Computed values

r2SCAN run on amorphous InGaZnO_x (In/Ga/Zn molar ratio 2/1/3), O atom (bonded to 1 In, 1 Ga and 1 Zn; 2.80 Å from the defect) at an O vacancy (charge +2; the missing O was bonded to 2 In and 2 Zn; nearest metals In at 2.3 Å, In at 2.6 Å, Zn at 2.7 Å, Zn at 3.0 Å and Zn at 3.1 Å) (remark: such values missed their lab check; a learned potential made the glass) finished: NQCC C_Q for ¹⁷O = 5.39 MHz, asymmetry parameter of the nuclear quadrupole interaction = 0.61
r2SCAN run on amorphous gallium zinc oxide with an atomic Ga:Zn ratio of 1:2, O atom (bonded to 4 Zn; 3.72 Å from the defect) at interstitial H (charge -1; as a hydroxyl; nearest metals Zn at 2.4 Å, Zn at 2.4 Å, Ga at 2.5 Å, Zn at 2.9 Å and Zn at 3.1 Å) (remark: such values missed their lab check; a learned potential made the glass; metals trap two of the electrons, and in HSE06 such forms are almost never as stable as charge +1; includes a lasting rearrangement of the glass; the sign means little, as η is near 1) finished: NQCC C_Q for ¹⁷O = -1.19 MHz, asymmetry parameter of the nuclear quadrupole interaction = 0.93
r2SCAN run on amorphous InGaZnO_x (In/Ga/Zn molar ratio 2/1/2), O atom (bonded to 1 In, 1 Ga and 1 Zn at 1.80 to 2.10 Å), defect-free, quenched sample 6 (remark: such values missed their lab check; a learned potential made the glass) finished: NQCC C_Q for ¹⁷O = 4.67 MHz, asymmetry parameter of the nuclear quadrupole interaction = 0.57
r2SCAN run on amorphous In-Ga-Zn oxide (In:Ga:Zn = 3:1:1), O atom (bonded to 2 In and 1 Ga; 1.82 Å from the defect) at interstitial H (charge +1; as a hydroxyl; nearest metals Zn at 2.4 Å, Zn at 2.4 Å, In at 2.7 Å, In at 2.9 Å and Ga at 3.0 Å) (remark: such values missed their lab check; a learned potential made the glass) finished: NQCC C_Q for ¹⁷O = 3.70 MHz, asymmetry parameter of the nuclear quadrupole interaction = 0.77
HSE06 on r²SCAN geometries run on amorphous InGaZnO_x (In/Ga/Zn molar ratio 2/3/1), O atom (bonded to 1 In and 2 Ga; 3.56 Å from the defect) at an O vacancy holding one H (charge +1; as H on metal; the missing O was bonded to 1 In and 2 Ga; nearest metals Ga at 1.8 Å, In at 2.2 Å, Ga at 2.5 Å, Ga at 3.4 Å and Ga at 3.8 Å) (remark: such values missed their lab check; a learned potential made the glass) finished: NQCC C_Q for ¹⁷O = 5.11 MHz
LAK on r²SCAN geometries run on amorphous indium zinc oxide with an atomic In:Zn ratio of 1:5, O atom (bonded to 1 In and 3 Zn; 2.88 Å from the defect) at an O vacancy holding one H (charge -1; as H on metal; the missing O was bonded to 2 In and 2 Zn; nearest metals Zn at 1.8 Å, In at 2.3 Å, In at 2.4 Å, Zn at 2.7 Å and Zn at 3.6 Å) (remark: such values missed their lab check; a learned potential made the glass; it may ionize in a larger cell; metals trap two of the electrons, and in HSE06 such forms are almost never as stable as charge +1) finished: NQCC C_Q for ¹⁷O = 1.80 MHz
r2SCAN run on amorphous indium zinc oxide with an atomic In:Zn ratio of 1:2, O atom (bonded to 4 Zn at 1.94 to 1.99 Å), defect-free, quenched sample 5 (remark: such values missed their lab check; a learned potential made the glass) finished: NQCC C_Q for ¹⁷O = 1.68 MHz, asymmetry parameter of the nuclear quadrupole interaction = 0.44
LAK on r²SCAN geometries run on amorphous indium zinc oxide with an atomic In:Zn ratio of 5:1, O atom (bonded to 4 In; 2.70 Å from the defect) at an O vacancy (charge 0; the missing O was bonded to 4 In; nearest metals In at 1.9 Å, In at 1.9 Å, In at 2.3 Å, In at 2.4 Å and In at 3.8 Å) (remark: such values missed their lab check; a learned potential made the glass; it may ionize in a larger cell) finished: NQCC C_Q for ¹⁷O = 2.66 MHz
LAK on r²SCAN geometries run on amorphous InGaZnO_x (In/Ga/Zn molar ratio 10/1/1), O atom (bonded to 4 In; 3.88 Å from the defect) at an O vacancy (charge +2; the missing O was bonded to 3 In and 1 Ga; nearest metals Ga at 2.2 Å, In at 2.3 Å, In at 2.8 Å and Ga at 3.9 Å) (remark: such values missed their lab check; a learned potential made the glass; includes a lasting rearrangement of the glass) finished: NQCC C_Q for ¹⁷O = 2.55 MHz
r2SCAN run on amorphous gallium zinc oxide with an atomic Ga:Zn ratio of 5:1, O atom (bonded to 2 Ga and 1 Zn; 3.34 Å from the defect) at interstitial H (charge -1; as a hydroxyl; nearest metals Ga at 2.3 Å, Ga at 2.4 Å, Ga at 2.6 Å, Zn at 2.7 Å and Ga at 3.1 Å) (remark: such values missed their lab check; a learned potential made the glass; metals trap two of the electrons) finished: NQCC C_Q for ¹⁷O = 5.98 MHz, asymmetry parameter of the nuclear quadrupole interaction = 0.42
HSE06 on r²SCAN geometries run on amorphous In-Ga-Zn oxide (In:Ga:Zn = 1:4:1), O atom (bonded to 1 In and 2 Ga; 3.59 Å from the defect) at interstitial H (charge +1; as a hydroxyl; nearest metals Ga at 2.3 Å, Ga at 2.6 Å, In at 2.7 Å, Zn at 3.0 Å and Ga at 3.2 Å) (remark: such values missed their lab check; a learned potential made the glass) finished: NQCC C_Q for ¹⁷O = 5.13 MHz
LAK on r²SCAN geometries run on amorphous InGaZnO4 of low density (5.53 g/cm³), O atom (bonded to 1 In, 1 Ga and 1 Zn; 3.21 Å from the defect) at interstitial H (charge +1; as a hydroxyl; nearest metals Ga at 2.3 Å, Zn at 2.3 Å, Zn at 2.7 Å, Ga at 2.8 Å and In at 3.0 Å) (remark: such values missed their lab check; a learned potential made the glass) finished: NQCC C_Q for ¹⁷O = -3.74 MHz
HSE06 on r²SCAN geometries run on amorphous InGaZnO_x (In/Ga/Zn molar ratio 5/1/6), O atom (bonded to 1 In and 3 Zn; to 1 In and 2 Zn without the defect; 3.84 Å from the defect) at interstitial H (charge +1; as a hydroxyl; nearest metals Zn at 2.4 Å, Zn at 2.4 Å, In at 2.6 Å, Ga at 2.7 Å and In at 2.9 Å) (remark: such values missed their lab check; a learned potential made the glass) finished: NQCC C_Q for ¹⁷O = 1.85 MHz
LAK on r²SCAN geometries run on amorphous indium zinc oxide with an atomic In:Zn ratio of 2:1, O atom (bonded to 3 In and 1 Zn; 3.73 Å from the defect) at an O vacancy holding one H (charge +1; as H on metal; the missing O was bonded to 2 In and 2 Zn; nearest metals Zn at 1.8 Å, Zn at 2.0 Å, In at 2.1 Å, In at 3.0 Å and In at 3.7 Å) (remark: such values missed their lab check; a learned potential made the glass; includes a lasting rearrangement of the glass; the sign means little, as η is near 1) finished: NQCC C_Q for ¹⁷O = 2.52 MHz
r2SCAN run on amorphous In-Ga oxide (In:Ga = 2:1), O atom (bonded to 4 In; 3.86 Å from the defect) at interstitial H (charge -1; as a hydroxyl; nearest metals Ga at 2.3 Å, In at 2.4 Å, In at 2.5 Å, In at 2.7 Å and In at 2.8 Å) (remark: such values missed their lab check; a learned potential made the glass; it may ionize in a larger cell; metals trap two of the electrons, and in HSE06 such forms are almost never as stable as charge +1) finished: NQCC C_Q for ¹⁷O = 3.35 MHz, asymmetry parameter of the nuclear quadrupole interaction = 0.44
LAK on r²SCAN geometries run on amorphous indium zinc oxide with an atomic In:Zn ratio of 1:1, O atom (bonded to 2 In and 2 Zn; 3.63 Å from the defect) at an O vacancy holding one H (charge +1; as H on metal; the missing O was bonded to 1 In and 2 Zn; nearest metals Zn at 1.8 Å, In at 2.1 Å, Zn at 2.4 Å, Zn at 3.4 Å and Zn at 3.5 Å) (remark: such values missed their lab check; a learned potential made the glass; the structure isn't a minimum in HSE06) finished: NQCC C_Q for ¹⁷O = -1.77 MHz
r2SCAN run on amorphous InGaZnO_x (In/Ga/Zn molar ratio 4/1/1), O atom (bonded to 3 In; 3.25 Å from the defect) at an O vacancy with one H 4.2 Å away (charge -1; as H on metal; the missing O was bonded to 1 In and 2 Ga; the metals nearest to the vacant site are Zn at 1.7 Å, In at 1.8 Å, In at 2.3 Å, In at 2.4 Å and Ga at 3.5 Å) (remark: such values missed their lab check; a learned potential made the glass; metals trap two of the electrons, and in HSE06 such forms are almost never as stable as charge +1) finished: NQCC C_Q for ¹⁷O = 5.23 MHz, asymmetry parameter of the nuclear quadrupole interaction = 0.38
LAK on r²SCAN geometries run on amorphous In-Ga-Zn oxide (In:Ga:Zn = 3:1:2), O atom (bonded to 1 In and 3 Zn; 3.51 Å from the defect) at interstitial H (charge +1; as a hydroxyl; nearest metals Zn at 2.4 Å, In at 2.5 Å, Zn at 2.7 Å, In at 2.8 Å and Ga at 2.8 Å) (remark: such values missed their lab check; a learned potential made the glass) finished: NQCC C_Q for ¹⁷O = 2.50 MHz
HSE06 on r²SCAN geometries run on amorphous In2O3, O atom (bonded to 4 In; 3.30 Å from the defect) at interstitial H (charge -1; as H on metal; nearest metals In at 1.9 Å, In at 2.0 Å, In at 2.8 Å, In at 3.3 Å and In at 3.6 Å) (remark: such values missed their lab check; a learned potential made the glass; usually not the lowest form at this charge) finished: NQCC C_Q for ¹⁷O = 2.72 MHz
HSE06 on r²SCAN geometries run on amorphous InGaZnO_x (In/Ga/Zn molar ratio 1/2/1), O atom (bonded to 1 In and 2 Ga; 3.38 Å from the defect) at an O vacancy with one H 3.3 Å away (charge -1; as H on metal; the missing O was bonded to 2 Ga and 1 Zn; the metals nearest to the vacant site are In at 1.5 Å, Ga at 1.8 Å, Zn at 2.1 Å, In at 3.2 Å and Ga at 3.3 Å) (remark: such values missed their lab check; a learned potential made the glass; metals trap two of the electrons, and in HSE06 such forms are almost never as stable as charge +1) finished: NQCC C_Q for ¹⁷O = 5.40 MHz
LAK on r²SCAN geometries run on amorphous indium gallium oxide with an atomic In:Ga ratio of 1:5, O atom (bonded to 2 Ga; 4.00 Å from the defect) at an O vacancy (charge 0; the missing O was bonded to 4 Ga; nearest metals Ga at 1.9 Å, Ga at 1.9 Å, Ga at 2.4 Å, Ga at 2.8 Å and Ga at 3.1 Å) (remark: such values missed their lab check; a learned potential made the glass; includes a lasting rearrangement of the glass; the sign means little, as η is near 1) finished: NQCC C_Q for ¹⁷O = -3.28 MHz
HSE06 on r²SCAN geometries run on amorphous InGaZnO_x (In/Ga/Zn molar ratio 1/3/6), O atom (bonded to 1 Ga and 2 Zn; 2.40 Å from the defect) at an O vacancy holding two H (charge 0; as two H on metals; the missing O was bonded to 1 Ga and 3 Zn; nearest metals Ga at 1.6 Å, Zn at 2.1 Å, Zn at 2.2 Å, Zn at 2.7 Å and Zn at 3.4 Å) (remark: such values missed their lab check; a learned potential made the glass) finished: NQCC C_Q for ¹⁷O = 6.19 MHz
HSE06 on r²SCAN geometries run on amorphous Ga2O3, O atom (bonded to 3 Ga; 4.00 Å from the defect) at an O vacancy (charge +2; the missing O was bonded to 3 Ga; nearest metals Ga at 1.7 Å, Ga at 2.1 Å, Ga at 2.8 Å, Ga at 3.1 Å and Ga at 3.6 Å) (remark: such values missed their lab check; a learned potential made the glass; includes a lasting rearrangement of the glass) finished: NQCC C_Q for ¹⁷O = 5.94 MHz
r2SCAN run on amorphous InGaZnO_x (In/Ga/Zn molar ratio 1/1/4), O atom (bonded to 2 In and 2 Zn; 3.43 Å from the defect) at an O vacancy holding one H (charge -1; as H on metal; the missing O was bonded to 1 In and 2 Zn; nearest metals Zn at 1.6 Å, Zn at 1.8 Å, In at 1.8 Å, In at 2.8 Å and Zn at 2.8 Å) (remark: such values missed their lab check; a learned potential made the glass; metals trap two of the electrons, and in HSE06 such forms are almost never as stable as charge +1) finished: NQCC C_Q for ¹⁷O = -2.95 MHz, asymmetry parameter of the nuclear quadrupole interaction = 0.65
LAK on r²SCAN geometries run on amorphous In-Ga oxide (In:Ga = 3:1), O atom (bonded to 4 In; 3.51 Å from the defect) at an O vacancy (charge +2; the missing O was bonded to 4 In; nearest metals In at 2.5 Å, In at 2.6 Å, In at 2.7 Å, In at 2.8 Å and Ga at 2.9 Å) (remark: such values missed their lab check; a learned potential made the glass; the sign means little, as η is near 1) finished: NQCC C_Q for ¹⁷O = 3.11 MHz
r2SCAN run on amorphous gallium zinc oxide with an atomic Ga:Zn ratio of 1:5, O atom (bonded to 1 Ga and 3 Zn; 2.73 Å from the defect) at an O vacancy (charge 0; the missing O was bonded to 1 Ga and 2 Zn; nearest metals Zn at 1.6 Å, Zn at 1.6 Å, Ga at 2.4 Å, Zn at 2.7 Å and Zn at 2.8 Å) (remark: such values missed their lab check; a learned potential made the glass) finished: NQCC C_Q for ¹⁷O = -2.95 MHz, asymmetry parameter of the nuclear quadrupole interaction = 0.22
HSE06 on r²SCAN geometries run on amorphous indium zinc oxide with an atomic In:Zn ratio of 1:3, O atom (bonded to 2 In and 2 Zn; 3.87 Å from the defect) at an O vacancy (charge 0; the missing O was bonded to 1 In and 3 Zn; nearest metals Zn at 1.8 Å, Zn at 1.9 Å, In at 2.2 Å, Zn at 2.8 Å and Zn at 3.4 Å) (remark: such values missed their lab check; a learned potential made the glass) finished: NQCC C_Q for ¹⁷O = 1.53 MHz
LAK on r²SCAN geometries run on amorphous InGaZnO_x (In/Ga/Zn molar ratio 1/3/2), O atom (bonded to 1 In, 1 Ga and 2 Zn; 3.86 Å from the defect) at interstitial H (charge +1; as a hydroxyl; nearest metals Ga at 2.3 Å, Zn at 2.4 Å, Zn at 2.5 Å, Zn at 2.7 Å and Ga at 2.9 Å) (remark: such values missed their lab check; a learned potential made the glass; includes a lasting rearrangement of the glass; the sign means little, as η is near 1) finished: NQCC C_Q for ¹⁷O = -2.23 MHz
LAK on r²SCAN geometries run on amorphous InGaZnO_x (In/Ga/Zn molar ratio 1/1/2), O atom (bonded to 1 In and 2 Zn; 1.56 Å from the defect) at interstitial H (charge -1; as a hydroxyl; nearest metals Zn at 2.2 Å, In at 2.4 Å, Zn at 2.4 Å, Zn at 2.7 Å and Zn at 3.0 Å) (remark: such values missed their lab check; a learned potential made the glass; it may ionize in a larger cell; metals trap two of the electrons, and in HSE06 such forms are almost never as stable as charge +1) finished: NQCC C_Q for ¹⁷O = 2.78 MHz
r2SCAN run on amorphous indium gallium oxide with an atomic In:Ga ratio of 1:2, O atom (of a hydroxyl; neighbours Ga at 1.86 Å (which has 5 O), In at 2.28 Å (5 O); H at 0.973 Å; 0.97 Å from the defect) at interstitial H (charge +1; as a hydroxyl; nearest metals Ga at 2.5 Å, In at 2.9 Å, In at 2.9 Å, Ga at 3.0 Å and Ga at 3.2 Å) (remark: such values missed their lab check; a learned potential made the glass; the structure isn't a minimum in HSE06) finished: NQCC C_Q for ¹⁷O = 7.49 MHz, asymmetry parameter of the nuclear quadrupole interaction = 0.76
LAK on r²SCAN geometries run on amorphous In-Ga oxide (In:Ga = 1:1), O atom (of a hydroxyl; neighbours Ga at 2.12 Å (which has 4 O), In at 2.15 Å (6 O), In at 2.24 Å (6 O); H at 0.978 Å; 0.98 Å from the defect) at an O vacancy holding two H (charge +2; as one H on metal and a hydroxyl; the missing O was bonded to 2 In and 2 Ga; nearest metals Ga at 2.0 Å, In at 2.3 Å, Ga at 2.3 Å, In at 3.0 Å and In at 3.3 Å) (remark: such values missed their lab check; a learned potential made the glass) finished: NQCC C_Q for ¹⁷O = -5.65 MHz, asymmetry parameter of the nuclear quadrupole interaction = 0.48
HSE06 on r²SCAN geometries run on amorphous InGaZnO_x (In/Ga/Zn molar ratio 3/2/1), O atom (bonded to 2 In and 1 Zn at 1.97 to 2.11 Å), defect-free, quenched sample 4 (remark: such values missed their lab check; a learned potential made the glass) finished: NQCC C_Q for ¹⁷O = 4.77 MHz